compound, symmetry, case, functional, remark, result
Al2O5Sn, "Cmcm, no. 63", Pt replacing Al, "the study of a defect (r²SCAN, against HSE06's band edges)", -, "E_form (mid-gap Fermi level, growth conditions favoring the defect) 1.15 eV"
As3Ba3In, "Cmce, no. 64", elements: metals, r²SCAN+rVV10, another defect is cheaper, minimum anti-site pair energy 2.36 eV